r²SCAN+rVV10 run on Nb2GaC in R-3m finished: volume = 14 Å³/atom